Calculated properties

Si-I, chromium interstitial paired with a substitutional gold dopant (Cr<sub>i</sub>–Au<sub>Si</sub>), charge -1, spin 2, about Cs symmetry, nucleus: Si with 4 Si at 2.31 to 2.36 Å, 4.8 Å from the atom with the most spin, mean of 2 alike by DFT-HSE06 (remark: sensitive to the k-mesh; the isotropic part lacks core polarization) -> principal ²⁹Si hyperfine value (smallest in size) -7.12 MHz, principal ²⁹Si hyperfine value (middle in size) -7.21 MHz, principal ²⁹Si hyperfine value (largest in size) -7.40 MHz
InGaZnO4 (space group P2/m), Al on Zn's site next to Li on Zn's site, Ga and Zn ordered in rows, charge +1, spin 1/2, about C1 symmetry, nucleus: In with 6 O at 2.15 to 2.26 Å, 3.12 Å from the atom with the most spin by DFT-HSE06 (remark: the isotropic part lacks core polarization) -> principal ¹¹⁵In hyperfine value (smallest in size) -15.1 MHz, principal ¹¹⁵In hyperfine value (middle in size) -15.5 MHz, principal ¹¹⁵In hyperfine value (largest in size) -16.9 MHz
amorphous In-Ga-Zn-O (In:Ga:Zn = 1:1:4), O atom (bonded to 4 Zn; 3.45 Å from the defect) at an O vacancy (charge 0; the missing O was bonded to 1 Ga and 2 Zn; nearest metals Ga at 1.5 Å, Zn at 1.7 Å, Zn at 2.2 Å, Zn at 3.1 Å and Zn at 3.2 Å) by DFT-r2SCAN (remark: not checked against measurements; a learned potential made the glass; with the core hole its sign may differ) -> initial-state O 1s binding-energy shift (relative to its element's mean in the defect-free film) -0.02 eV, initial-state O 1s binding-energy shift (relative to the same atom without the defect) -0.10 eV
layered hexagonal (held flat) GaN with Mg on 8.33% of the cation sites and Ti on 8.33% of the cation sites, clamped to the wurtzite phase's (0001) plane at +2% biaxial strain, one quasi-random Ga40Mg4Ti4N48 cell by DFT-r2SCAN (remark: not checked against measurements) -> energy relative to the wurtzite film 359.6 meV per formula unit
wurtzite-structure AlN containing 8.33 at.% magnesium and 8.33 at.% silicon relative to total cations, (0001) film, in-plane biaxial strain +3%, a single quasi-random Al<sub>40</sub>Mg<sub>4</sub>Si<sub>4</sub>N<sub>48</sub> configuration, best (lowest) unconstrained path found for reversing P in 48 f.u. by r2SCAN+rVV10 (remark: not checked against measurements) -> switching barrier 72.6 meV per formula unit
reaction Ni(CH2CHCH2)Cp(g) + 8 H2O2(g) → Ni(s) + 8 CO2(g) + 13 H2(g) by RPBE//rev-vdW-DF2 (remark: this method missed its lab check, putting depositions too far uphill) -> electronic reaction energy -22.41 eV, reaction free energy with each gas at 1 bar (200 °C) -31.34 eV, reaction free energy with each gas at 1 bar (300 °C) -32.70 eV, reaction free energy with each gas at 1 bar (400 °C) -34.08 eV
amorphous In-Ga-Zn oxide (In:Ga:Zn = 4:1:1), O atom (bonded to 2 In and 1 Ga; 3.95 Å from the defect) at an O vacancy with one H 4.1 Å away (charge -1; as H on metal; the missing O was bonded to 3 In and 1 Ga; the metals nearest to the vacant site are In at 1.6 Å, In at 1.7 Å, In at 2.5 Å, In at 3.3 Å and In at 3.4 Å) by LAK on r2SCAN geometries (remark: such values missed their lab check; a learned potential made the glass; it may ionize in a larger cell; metals trap two of the electrons, and in HSE06 such forms are almost never as stable as charge +1) -> quadrupole coupling C_Q of ¹⁷O 3.98 MHz
α-cristobalite SiO2(101) with 4.9 single silanols per nm², reaction O-Si(SiCl3)(OH)2* + H2O → O-Si(OH)3* + SiHCl3 (co-reactant's ligand exchange; following O-H* + Si2Cl6 → O-Si(SiCl3)Cl2* + HCl and then O-Si(SiCl3)Cl2* + H2O → O-Si(SiCl3)Cl(OH)* + HCl and then O-Si(SiCl3)Cl(OH)* + H2O → O-Si(SiCl3)(OH)2* + HCl; the grafted Si is bonded to one O of the surface; SiCl3 = trichlorosilyl), 1.63 nm² cell by r2SCAN+rVV10 (remark: charges from the smooth valence density) -> Bader charge of the reacting O atom at the transition state -1.49 e, Bader charge of the reacting H atom at the transition state 0.74 e
an N vacancy near the interface of HfO2 on GaN(0001), 4.1 Å into the GaN from interface 1, the Ga face, (0001), of GaN against HfO2, at a site bonded to 4 Ga by HISS (remark: one site in one model; shallow levels aren't counted) -> stable charge with the Fermi level at the VBM of GaN 3 e, stable charge with the Fermi level at the CBM of GaN -1 e
reaction Hdmap* → dmap* + H* on Al-terminated NiAl(100), Hdmap: 1-dimethylamino-2-propanol, dmap: 1-dimethylamino-2-propoxide by rev-vdW-DF2 (remark: not checked against measurements) -> reaction energy (each species adsorbed separately) -1.59 eV
Si2N2O on Si(001), N vacancy (charge -1; 3.2 Å into the amorphous Si2N2O from the interface; nearest its centre are Si at 1.0 Å, Si at 1.6 Å and Si at 2.0 Å) in a stack by PBEsol on HSE06 geometries (remark: atoms' shifts narrowly missed their lab check; one small model of the interface) -> initial-state N 1s binding-energy shift caused by the defect (one atom 2.6 Å from the defect's centre) -0.29 eV, initial-state N 1s binding-energy shift caused by the defect (one atom 2.8 Å from the defect's centre) -0.19 eV, initial-state O 1s binding-energy shift caused by the defect (one atom 2.8 Å from the defect's centre) -0.23 eV, initial-state Si 2p binding-energy shift caused by the defect (one atom 3.0 Å from the defect's centre) -0.44 eV, initial-state N 1s binding-energy shift caused by the defect (one atom 3.0 Å from the defect's centre) 0.08 eV, initial-state Si 2p binding-energy shift caused by the defect (one atom 3.2 Å from the defect's centre) -0.05 eV
hydroxylated hexagonal La2O3(0001), with 10.0 OH per nm², Zr atom (in C7H11NZr; bonded to N and 5 C, and to 3 O of the surface) of the adsorbed product of the step O-H* + O-Zr(C5H5)(NMe2)2* → (O)2Zr(C5H5)(NMe2)* + HNMe2 (earlier: ZrCp(NMe2)3 binds at O-H and loses NMe2 as HNMe2), coverage 0.83 per nm² by PBEsol ΔSCF on r2SCAN+rVV10 geometries (remark: not checked against measurements; one of several forms of this termination; the surface is metastable, as it has a lower form; the product may have lower forms; a little less sure, as it converged slowly; less sure for a transition metal in a compound) -> core-level Zr 3d5/2 binding-energy shift (relative to Zr bonded to 3 N and 5 C in gaseous ZrCp(NMe2)3) -1.27 eV
hydroxyl-terminated monoclinic ZrO<sub>2</sub>(001) with 7.5 bridging OH/nm², loaded with 0.9 HF/nm², reaction HF(g) → HF(surface, split or whole), surface area of 1.07 nm² per cell by rev-vdW-DF2//r2SCAN+rVV10 (remark: not checked against measurements) -> mean reaction energy (from zero up to this coverage) -1.34 eV
substitutionally Ga-doped MgZnO<sub>2</sub> (Pmc21, 12.5% of Mg sites, 2.6×10²¹ cm⁻³), long-range-ordered alloy, regularly spaced neutral dopants, constrained to the pristine r2SCAN cell, no SO coupling by TASK on r2SCAN geometries (remark: not checked against measurements) -> band velocity relative to the undoped band's (corrected for the array's band folding, at the Fermi surface) 1, spectral weight kept by the unfolded band (at the Fermi surface) 90 %, share of the band on Ga (at the Fermi surface) 9.2 %, share of the band on the replaced atom before doping (at the Fermi surface) 0.8 %
amorphous In-Ga mixed oxide with a molar In-to-Ga ratio of 2:1, O atom (bonded to 3 In; 2.76 Å from the defect) at an O vacancy holding two H (charge +2; as one H on metal and a hydroxyl; the missing O was bonded to 4 In; nearest metals In at 2.1 Å, In at 2.2 Å, In at 2.5 Å, In at 2.6 Å and Ga at 3.6 Å) by DFT-r2SCAN (remark: such values missed their lab check; a learned potential made the glass) -> quadrupole coupling C_Q of ¹⁷O 5.72 MHz, field-gradient asymmetry η 0.53
splitting of N<sub>2</sub>H<sub>4</sub>* into 2 NH<sub>2</sub>* on the iridium (111) facet bearing an acetylacetonate (acac) adlayer of 3.1 ligands per nm², 1.61 nm² cell, acac: acetylacetonate by rev-vdW-DF2 (remark: this method missed its lab check on clean surfaces' barriers; the layer rearranges into a higher form than its reference, and a lower one may exist; the layer has a lower arrangement that the search missed; the search may have missed a lower arrangement of the layer) -> activation barrier from the adsorbed reactant 0.59 eV
5-atom Fe nucleus on a Rh(111) substrate, unreacted adsorbed state by RPBE (remark: the same calculation in r2SCAN+rVV10 missed its lab check; its magnetic state differs between methods) -> energy of the heaped or upright form less the flat-lying form 0.69 eV
HfF<sub>4</sub>(100) with a single extra HfF<sub>4</sub> formula unit, reaction Hf(OCH3)2* + F* + Si(CH3)3(OCH3)(g) → Hf(OCH3)3* + SiF(CH3)3(g) at the added Hf atom (originally bonded to 6 F), surface area of 1.52 nm² per cell by HSE06-D3(BJ)//r2SCAN+rVV10 (remark: not checked against measurements) -> reaction energy of the ligand's uptake -0.51 eV
SiO2 on Si0.5Ge0.5(001) strained to Si, O atom (bonded to 2 Si at 1.62 to 1.65 Å with an angle of 150°; 3.2 Å from the defect's centre; 0.7 Å into the amorphous SiO2 from the interface) at a Si dangling bond (backed by three O) (charge 0; spin moment 1 μB; 3.2 Å into the amorphous SiO2 from the interface) in a stack by HSE06 ΔSCF (remark: atoms' shifts narrowly missed their lab check; one small model of the interface; the alloy is an ordered stand-in; the mean of any spin-split line) -> core-level O 1s binding-energy shift (relative to the mean line inside the amorphous SiO2 without the defect) -0.62 eV
alpha-Al<sub>2</sub>O<sub>3</sub> (space group R-3c, No. 167), tellurium-for-oxygen substitution (Te<sub>O</sub>), overall spin moment 1 μB when the defect charge is -1, 0 μB when it is -2 by DFT-HSE06 (remark: one charge is never the lowest (negative U)) -> transition level above valence band (-1/-2) 7.64 eV, transition level below conduction band (-1/-2) 0.47 eV
the intermediate in the aqueous cleavage of the Si-N bond of SiF3-N(SiH3)2 (a cluster model of silicon nitride) by OH⁻, 1 further explicit water, etchant at 1 mol/L, associative path; at this point: adduct by B3LYP-D4/C-PCM -> Si-N distance (bond to the leaving group) 1.748 Å, Si-O distance (new bond) 1.681 Å, angle between the new bond and the bond to the leaving group 123 degrees
gaseous MoO2(NEt2), name: (diethylamido)dioxomolybdenum by binary-encounter-Bethe (BEB) theory on G0W0 levels//ωB97X-D3(BJ) (remark: not checked against measurements) -> electron-impact ionization rate coefficient (Maxwellian electrons, kT = 2 eV) 4.8e-16 m³/s, electron-impact ionization rate coefficient (Maxwellian electrons, kT = 3 eV) 3.9e-15 m³/s, electron-impact ionization rate coefficient (Maxwellian electrons, kT = 5 eV) 2.6e-14 m³/s, electron-impact ionization rate coefficient (Maxwellian electrons, kT = 10 eV) 1.4e-13 m³/s
orthorhombic Si<sub>2</sub>N<sub>2</sub>O (space group Cmc2<sub>1</sub>, No. 36), oxygen-on-nitrogen antisite paired with a boron-for-silicon substitution (O<sub>N</sub>–B<sub>Si</sub>), ground-state structure at each charge state q by DD-r2SCAN (remark: not checked against measurements) -> transition level above valence band (+1/0) 0.91 eV, pressure coefficient of the transition level's height above the valence band (+1/0) 9 meV/GPa, pressure coefficient of the transition level's depth below the conduction band (+1/0) 54 meV/GPa
amorphous As2Se3, one N2 molecule, at one cell's bottleneck, centred 2.19 Å from the nearest atom of the undisturbed glass, closest contact N to As 2.99 Å by r2SCAN on r2SCAN+rVV10 geometries (remark: not checked against measurements; a learned potential made the glass; what the saddle joins is unconfirmed; the barrier is only a lower bound for its path) -> barrier to permeation (highest point of the easiest path through the glass, relative to the free gas) 1.21 eV, barrier to diffusion (highest point of the easiest path through the glass, relative to the lowest site) 0.91 eV
reactant complex of the gas-phase ligand exchange Rh(acac)(cod) + Al(CH3)2Cl → Rh(cod)Cl + Al(acac)(CH3)2, singlet; acac: acetylacetonate, cod: 1,5-cyclooctadiene by PBE0-D3(BJ)//ωB97X-D3(BJ) (remark: not checked against measurements) -> enthalpy at 298 K relative to the separated reactants -91.0 kJ/mol
h-BN, carbon-for-nitrogen substitution paired with a carbon-for-nitrogen substitution (C<sub>N</sub>–C<sub>N</sub>), at the measured lattice, charge -1, spin 1/2, about C2v symmetry, nucleus: N with 3 B at 1.43 to 1.46 Å, 2.53 Å from the atom with the most spin, mean of 2 alike by r2SCAN on HSE06 geometries (remark: in a test radical the isotropic part was over 25% off the all-electron value) -> isotropic ¹⁴N hyperfine coupling a 1.49 MHz, axial ¹⁴N hyperfine coupling b (A∥ = a + 2b) 1.19 MHz
LaAlO<sub>3</sub> glass, one Kr atom, lowest-energy solute site in one amorphous cell, centred 2.18 Å from the nearest atom of the solute-free host, minimum solute–host separation r(Kr–O) = 2.83 Å by PBE0-D3(BJ) on r2SCAN+rVV10 geometries (remark: not checked against measurements; a learned potential made the glass; bonds of the glass change; the energy may include a settling of the glass) -> solution energy (from the free gas, negative if bound) 1.55 eV
elementary step HCOOH* → CHOH* + O* on CH<sub>3</sub>-covered Ru(0001) with 5.9 preadsorbed CH<sub>3</sub> per nm², in-plane cell area 1.02 nm² by harmonic transition-state theory on rev-vdW-DF2 (remark: this method missed its lab check on clean surfaces' barriers; any barrier to entering the layer is left out) -> log10 of the reaction probability per collision from the gas (300 °C, if the layer doesn't block it) -6.9
HCHO* → HCO* + H* on Mo(110) already carrying 10.7 × 10¹⁴ O adatoms/cm², in-plane cell area 1.12 nm² by harmonic transition-state theory on rev-vdW-DF2 (remark: this method missed its lab check on clean surfaces' barriers; the layer has a lower arrangement that the search missed; any barrier to entering the layer is left out) -> log10 of the reaction probability per collision from the gas (300 °C, if the layer doesn't block it) 0.0
(Si2O)≡P in place of (Si2O)≡Si• near the HfSiO<sub>4</sub>/Si(001) interface, 0.6 Å inside the Si from interface 2, where its bottom (001) surface meets HfSiO<sub>4</sub> by DFT-HSE06 (remark: one site in one model; shallow levels aren't counted) -> stable charge across the gap of Si 0.00 e
Bi on Ta's site in amorphous TaC, mean over sites by DFT-r2SCAN (remark: not checked against measurements; a learned potential made the glass; some hops don't start from their lowest state; some hops differ from the host atom's; only 1 site gave a value; sites were chosen for an easy hop of the host's atom) -> activation energy of the vacancy hop relative to Ta's own (barrier difference less binding) -1.67 eV
the aqueous cleavage of the Si-O bond of Si(OH)-O at a corner of the cube Si8O12, whose other corners bear H (a cluster model of SiO2) by HF2⁻, 3 further explicit waters, etchant at 1 mol/L, associative path by PBE0-D3(BJ)/SMD//B3LYP-D4 (remark: this method missed its lab check) -> Gibbs energy barrier at 25 °C (largest rise from the reactants or any minimum reached first) 59.7 kJ/mol